An O atom (bonded to 4 In at 2.08 to 2.42 Å) in amorphous indium-gallium oxide (3:1 In:Ga) (undefected host, quenched structure no. 3) was studied in r2SCAN with semicore states (remark: such values missed their lab check; a learned potential made the glass), where its ¹⁷O C_Q equals -3.22 MHz.
the gas-phase dissociation MoOCl4⁻ → MoOCl3 + Cl⁻ was studied in ωB97M-V//ωB97X-D3(BJ) (remark: not checked against measurements), where its 0 K dissociation energy equals 2.89 eV.
Within HSE06 on r2SCAN geometries, an O atom (bonded to 1 Ga and 2 Zn; 2.50 Å from the defect) at an O vacancy holding one H (charge -1; as H on metal; the missing O was bonded to 1 In, 2 Ga and 1 Zn; nearest metals Ga at 1.7 Å, Ga at 1.7 Å, Zn at 1.9 Å, In at 2.6 Å and Ga at 3.2 Å) in amorphous In-Ga-Zn oxide (In:Ga:Zn = 1:3:6) (remark: such values missed their lab check; a learned potential made the glass; metals trap two of the electrons, and in HSE06 such forms are almost never as stable as charge +1) is found to have a ¹⁷O C_Q of 5.07 MHz.
Within DFT (r2SCAN), interstitial fluorine in low-density amorphous InGaZnO4 (4.75 g/cm³) (site where it relaxes to a fluoride ion in charge state -1, d(F–Zn) = 2.19, 2.37 Å, d(F–In) = 2.22 Å, EF = E_CBM, μ_F = ½E(F2)) (remark: a learned potential made the glass; not checked against measurements; one site in one model) is found to have an E_f (q = -1) of -3.35 eV.
The reaction [C5H7O2]* + Hf(NEtMe)4 → NEtMe* + [C5H7O2]Hf(NEtMe)3 (Hf(NEtMe)4 = tetrakis(ethylmethylamido)hafnium) at a full inhibitor layer of acetylacetone (enol) (bound by Hacac + NH2* → C5H7O2* + NH3; 3.4 per nm²), less one molecule per cell, on amorphous Si3N4 with 4.3×10¹⁴ cm⁻² NH2 and 4.3×10¹⁴ cm⁻² NH (1.16 nm² periodic slab, gas held at 10 Pa) was studied in transition-state theory on ωB97M-V//r2SCAN+rVV10 (remark: not checked against measurements; crowded by its periodic images; from a constrained structure, not a true saddle; its edge-sharing tetrahedra may be unusually reactive; one patch of a glass that a learned potential made; the final products' energy is unknown; the slab has a lower form; with estimated vibrations), where its log10 of the net rate per site in s⁻¹ at 150 °C, ignoring competing reactions equals -36.6, its log10 of the net rate per site in s⁻¹ at 250 °C, ignoring competing reactions equals -30.6 and its log10 of the net rate per site in s⁻¹ at 350 °C, ignoring competing reactions equals -26.4.
Within B2GP-PLYP-D3(BJ)//ωB97X-D3(BJ), the gas-phase dissociative ionization e⁻ + B(OEt)3 → B(OEt)2 + OEt⁺ (rearranged) + 2 e⁻ (remark: not checked against measurements) is found to have a thermodynamic threshold energy at 0 K of 12.03 eV.
Within r2SCAN+rVV10 with PBEsol's Born charges and ε∞, rutile TiO2 with 2 Al for Ti and 1 O vacancy in 8 formula units (lowest arrangement found, (101) film strained 50% of the way to the lattice of MoO2, space group P1, the ideal rutile cell's axes, single domain at 0 K and fixed strain) (remark: this method missed its lab check; the cell is polar, so this may be a frozen ferroelectric's response; undoped rutile TiO2 comes out much too soft) is found to have a through-thickness large-signal dielectric constant κ for a ±1 MV/cm field swing of 61.4, a polarisation response to a 1 MV/cm field normal to the film, in the less polarisable sense of 5.24 μC/cm2 and an out-of-plane energy storage density at 1 MV/cm (stiffer polarity) of 2.58 J/cm³.
the gas-phase reaction Zr(OEt)4 + H2O → Zr(OH)(OEt)3 + EtOH was studied in PBE0-D3(BJ) (remark: not checked against measurements; the saddle lies below the separated products; the reactants first form a complex; the barrier from the reactants' complex may be much higher), where its enthalpy of activation at 298 K (one step, relative to separated reactants) equals -13.4 kJ mol⁻¹ and its entropy of the transition state relative to the separated reactants at 298 K and 1 bar, single step equals -165 J/(mol K).
Reacted HF (split into F (on W) and H (on W)) on bare W(110) surface (at a coverage of 0.88/nm²) was studied in r2SCAN on r2SCAN+rVV10 geometries (remark: other products may be lower), where its work function after adsorption equals 4.86 eV.
a two-atom system of uncharged Zn and Rh in free space (lowest-energy state found, zero impact parameter, as a function of c.m. collision energy) was studied in scalar-relativistic CCSD(T) (remark: not checked against measurements), where its minimum interatomic separation R_min in a collision at 1 eV equals 1.873 Å, its minimum interatomic separation R_min in a collision at 3 eV equals 1.757 Å, its minimum interatomic separation R_min in a collision at 10 eV equals 1.560 Å, its minimum interatomic separation R_min in a collision at 30 eV equals 1.333 Å, its minimum interatomic separation R_min in a collision at 100 eV equals 1.070 Å and its minimum interatomic separation R_min in a collision at 300 eV equals 0.834 Å.
cyclo[C(CH2CH3)CH2CH2CH2CH2]* + * → cyclo[C(CH2CH3)CH2CH2CH2CH]* + H* over Ir(111) was studied in RPBE//rev-vdW-DF2, where its activation energy (Ea) relative to the adsorbed reactant state equals 0.56 eV.
zinc blende AlN co-doped with 25% Mg and 25% Zr on the cation sites (stress-free, Al24Mg12Zr12N48 SQS supercell, one configuration) was studied in HSE06 on r2SCAN+rVV10 geometries (remark: this method missed its lab check), where its computed Eg (counting any defect levels) equals 2.48 eV.
Within DFT-PBEsol, the band of the symmetric C-H stretch of CH3 bonded to C (one mode per cell) at the reacting site after the step O-H* + Si(nPr)(OMe)3 → O-Si(nPr)(OMe)2* + MeOH on a-SiO2 (4.1 OH/nm²) (1.5 nm² supercell) (remark: one small patch, and a learned potential made the glass; the product may have lower forms) is found to have a mean length of the bonds involved in the stretch of 1.104 Å.
One HCl molecule in amorphous-phase Si4O5N2 (at the saddle point of the bottleneck found in one amorphous cell, encircled by 6 Si, 1 N and 5 O atoms, centered 1.93 Å from the closest unperturbed network atom, H and O making the closest contact at 2.25 Å) was studied in r2SCAN+rVV10 (remark: a learned potential made the glass; for the intact gas, which may also react with the glass), where its ω_harm of the guest (highest mode, fixed host) equals 2900 cm^-1, its harmonic vibrational frequency of the guest's 2nd highest mode with the glass atoms frozen equals 430 cm^-1, its 3rd highest harmonic eigenfrequency of the guest with the glass immobilised equals 340 cm^-1, its harmonic wavenumber ν̃ of the 4th highest guest mode in a rigid glass matrix equals 290 cm^-1 and its harmonic wavenumber ν̃ of the 5th highest guest mode in a rigid glass matrix equals 240 cm^-1.
a threefold-coordinated C atom (Si_3≡C•) near the interface of SiO2 on polar 4H-SiC faces (0.8 Å into the 4H-SiC from interface 2, the C face, (000-1), of 4H-SiC against SiO2, total charge 0, reaction: C-F + H2O → C-OH + HF) was studied in HISS + transition-state theory with a kT/h prefactor (remark: one path at one site in one model; not checked against measurements), where its log10 of the ZPE-corrected reverse rate constant in s⁻¹ at 125 °C equals -37.0 and its log10 of the ZPE-corrected reverse rate constant in s⁻¹ at 400 °C equals -16.4.
Within r2SCAN+rVV10, the reaction [CH3S]* + MoO2Cl2 → Cl* + [CH3S]MoO2Cl at a full inhibitor layer of methanethiol (bound by MeSH → CH3S* + ½ H2; 7.8 per nm²) on pristine Mo(110) (1.54 nm² surface unit cell) (remark: not checked against measurements; an unconfirmed saddle; the adsorbed precursor is ionized, so this holds only at about one per cell) is found to have a ΔE‡ (from the adsorbed state) of 1.93 eV.
Within DFT-PBEsol, the 180° domain wall on (31-40) in wurtzite SiC (an IDB* with a kink every 3½ cells, whose step moves those kinks, at -4% biaxial strain across the polar axis) (remark: not checked against measurements) is found to have a domain wall energy per unit area of 636.4 mJ/m², a ΔE‡ for a one-step displacement of the whole domain wall, per wall area of 335.4 mJ/m² and a ΔP across the domain wall of 420.9 μC/cm2.
Within DFT (r2SCAN), a near-interface Ga vacancy with added H in an amorphous Al2O3/amorphous InGaZnO4 stack (2.2 Å deep in a-InGaZnO4, measured from interface 1) (remark: one site in one model; the passivant doesn't stay bonded at the defect; its depth differs with its charge; this method missed its lab check) is found to have an equilibrium O-H bond length, charge state +2 of 0.966 Å, an oxygen–hydrogen harmonic stretching wavenumber, charge state +2 of 3757 cm^-1, an anharmonic O–H stretch-mode frequency at charge state +2 of 3589 cm^-1, a harmonic vibrational frequency of the O-D stretch, charge +2 of 2735 cm^-1 and an anharmonic O-D stretching frequency, charge state +2 of 2645 cm^-1.
the gas-phase reaction Ru(C2H5)Cp(CO)2 + C6H5OH → Ru(OC6H5)(C2H5)(CO)2 + CpH (second reactant: a molecular model of a phenolic hydroxyl; surface modeled: an oxidised carbon mask, or a resist) was studied in ωB97M-V//ωB97X-D3(BJ) (remark: not checked against measurements; the new group bends back onto the metal, which a surface may not allow), where its molar reaction enthalpy ΔrH at T = 298 K equals 147.4 kJ mol⁻¹, its Gibbs free energy of the products relative to the reactants at 100 °C and 1 bar equals 148.9 kJ mol⁻¹, its Gibbs free energy of the products relative to the reactants at 200 °C and 1 bar equals 149.5 kJ mol⁻¹, its Gibbs free energy of the products relative to the reactants at 300 °C and 1 bar equals 150.2 kJ mol⁻¹ and its Gibbs free energy of the products relative to the reactants at 400 °C and 1 bar equals 151.0 kJ mol⁻¹.
The recoil ejection of SiF2 from the surface of p(2×2)-reconstructed Si(100) slab (initially adsorbate-free, tilted dimers) with HF added at an areal density of 5.1 nm⁻² (single trajectory, recoil energy 5.607 eV, whole SiF2 group kicked along the outward surface normal, 2 Si–Si bonds to the surface, group's Si atom 1.37 Å below the topmost atom, 1.18 nm² cell, 0 K) was studied in r2SCAN molecular dynamics, where its magnetic moment summed over the atomic spheres of the SiF2 at 13.3 fs equals 0.00 Bohr magnetons, its magnetic moment summed over the atomic spheres of the SiF2 at 28.3 fs equals 0.00 Bohr magnetons, its magnetic moment summed over the atomic spheres of the SiF2 at 47.8 fs equals 0.00 Bohr magnetons, its magnetic moment summed over the atomic spheres of the SiF2 at 83.8 fs equals 0.17 Bohr magnetons, its magnetic moment summed over the atomic spheres of the SiF2 at 155.8 fs equals 0.00 Bohr magnetons and its magnetic moment summed over the atomic spheres of the SiF2 at 220.3 fs equals 0.00 Bohr magnetons.
Within DD-r2SCAN, the point defect La_Zr in ZrSiO4 (zirconium orthosilicate) in I41/amd, No. 141 (lowest-energy configuration for each charge state) (remark: not checked against measurements) is found to have a defect relaxation volume for q = 0 of 18.2 Å3.
Within DFT (r2SCAN), Si on Hf's site next to interstitial O in monoclinic HfO2 in P21/c (charge -2, at a 3-fold site of O, C1 symmetry, atom: the defect's Si, with 4 O as neighbours) is found to have an Einstein wavenumber ν̃_E in the stiffest direction with the remaining atoms held fixed of 639 cm^-1, an Einstein wavenumber along the intermediate principal axis (all other atoms fixed) of 625 cm^-1 and an Einstein-oscillator wavenumber ν̃_E for one atom vibrating along its axis of smallest force constant in an otherwise rigid lattice of 532 cm^-1.
Al-Lu divacancy in Al3Lu in Pm-3m was studied in DFT (r2SCAN) (remark: this method missed its lab check on diffusion in compounds; a lower path may exist), where its barrier height for migration equals 1.94 eV and its diffusion activation energy Q, E_f + Em, stoichiometric composition at 300 °C equals 4.58 eV.
Within DFT (r2SCAN), Pt5InAs in P4/mmm, No. 123 (geometry optimized at the r²SCAN level) is found to have a ρλ along the a axis at constant λ of 48.7 ×10⁻¹⁶ Ω m², a (ρ₀λ)_c, constant mean free path of 31.9 ×10⁻¹⁶ Ω m² and a ρλ product (constant mean free path, from the direction-averaged conductivity) of 41.4 ×10⁻¹⁶ Ω m².